a Σ5(210) grain boundary in Mo; LDA (VASP, on a learned potential's structure, mesh ang: 44); GB energy 2.154 J/m^2
Ru(10-11) GB; LDA (VASP, on a learned potential's structure, mesh ang: 32); GB energy 0.65 J/m^2
Σ9(221) GB in Cu; r2SCAN (VASP, on a learned potential's structure, cutoff ev: 450, mesh ang: 45); GB energy 0.867 J/m^2